Task: estimate the r²SCAN+rVV10 result for ZrCl$_4$ on the 2×1 reconstructed Si(100) surface terminated by one Br per dimer atom (molecular adsorption, coverage 0.85 nm⁻²).
Answer: net charge of the adsorbed species by Bader partitioning -0.01 e and vacuum level shift upon adsorption 0.17 eV

Task: estimate the rev-vdW-DF2 result for Rh(Me-amd)(CO)2 adsorbed on Rh(111) precovered with 6.4 CH3 per nm² (1.57 nm² cell, Me-amd: N,N'-dimethylacetamidinate).
Answer: net charge of the adsorbed species by Bader analysis -0.29 e, change in work function due to adsorption -0.44 eV and highest adsorbate normal-mode frequency (harmonic approximation) 3053 cm^-1

Task: estimate the rev-vdW-DF2 result for H(ads) on Ru(10$\bar{1}$5) precovered with acac (C5H7O2) at 2.4 ligands/nm² (1.69 nm² cell, acac: acetylacetonate).
Answer: net charge of the adsorbed species by Bader analysis -0.24 e, change in work function due to adsorption -0.01 eV and highest adsorbate normal-mode frequency (harmonic approximation) 1131 cm^-1

Q: What does rev-vdW-DF2 give for Ir(cod)Cp adsorbed on Ir(211) (cod: 1,5-cyclooctadiene) (remark: an adsorbate's ring lies on the surface, and has nearly left its metal)?
A: The net charge of the adsorbed species by Bader analysis is 0.25 e and the work-function difference between the surface with and without the adsorbate, one adsorbate per 1.82 nm² is -1.10 eV.